{"formula": "SiOCH, modeled as methylated amorphous SiO₂ with 2.8 Si-CH₃ and 1.4 OH per nm²", "case": "reaction phenol → OPh* + H* (by O-H scission, opening one of the surface's Si-O bonds), slab cell with a surface area of 1.45 nm²", "xc": "r²SCAN+rVV10", "remark": "one patch of a glass that a learned potential made; the slab may have a lower form", "Bader charge of the reacting Si atom at the transition state [e]": 3.35, "Bader charge of the reacting H atom at the transition state [e]": 0.64}